At the ωB97M-V//PBE0-D3(BJ) level, the gas-phase reaction AlH2(NMe2) → AlH + HNMe2 (remark: not checked against measurements; the program warned about an electronic state) shows an activation enthalpy at 298 K (one step) of 286.3 kJ/mol, a Gibbs energy of activation at 298 K and 1 bar (one step) of 283 kJ/mol, a Gibbs energy of activation at 500 K and 1 bar (one step) of 281 kJ/mol and a Gibbs energy of activation at 700 K and 1 bar (one step) of 280 kJ/mol.